Ir4Ge3Sb6Se3 (R-3), (02-21) surface plane; r2SCAN (remark: on (02−21), next to Ir); H2 dissociation barrier relative to the adsorbed molecule at the r2SCAN level 0.00 eV; final-state energy for H2 dissociation onto adjacent sites (r2SCAN) -1.29 eV
Ti6PdZn (P4mm); r2SCAN+rVV10; rigidity modulus 33 GPa; Young's modulus (Y) 91 GPa
double perovskite Ca3WO6, (011) surface plane; r2SCAN; specific surface energy 1.23 J/m2
Nb4WC5 (I4/m); r2SCAN; crystal density 9.25 g cm⁻³; E_hull (compound itself excluded from the hull) 90 meV/atom; cohesive energy per atom 7.64 eV per atom; DOS at EF 0.37 per eV per atom
Ta2O5 (Pmmn); HSE06; calculated Eg 3.91 eV; vs measured: Ta2O5 (phase not stated): band gap 3.9 eV
B-Nb2O5 (C2/c); rev-vdW-DF2; formation enthalpy -2.81 eV per atom; vs measured: Nb2O5 (monoclinic): formation enthalpy -1897 kJ/mol (298 K)
Fe2O3 (C2/m); r2SCAN; crystal density 3.89 g cm⁻³; E_hull (compound itself excluded from the hull) 89 meV/atom; vs measured: Fe2O3 (R-3c): density 5.25 g/cm³ (288 to 293 K)
Sc4RhSn4 (C2/m), (10-1) surface plane; r2SCAN; specific surface energy 0.97 J/m2
Li4HfS4 (Pnma); r2SCAN; net magnetization 0.00 Bohr magnetons per atom
Tm2Ru2Sn (Fdd2); r2SCAN; average volume per atom 20.4 Å^3/atom
ScAsO3 (Pnma), (001) surface; r2SCAN; VBM depth below vacuum 5.67 eV
GdHg15Be4AsSe19 (P1); HSE06; calculated Eg 0.91 eV
CuMoO4-III (P-1); r2SCAN; net magnetization 0.00 Bohr magnetons per atom
Rh2As (Fm-3m), (110) surface plane; r2SCAN; work function 4.73 eV
Hf2NiRuSb2 (I-42d); r2SCAN; crystal density 10.70 g cm⁻³; E_hull (compound itself excluded from the hull) -86 meV/atom; cohesive energy per atom 5.56 eV per atom
Ba16TiOsW6O40 (P1), (111) surface plane; r2SCAN; specific surface energy 0.56 J/m2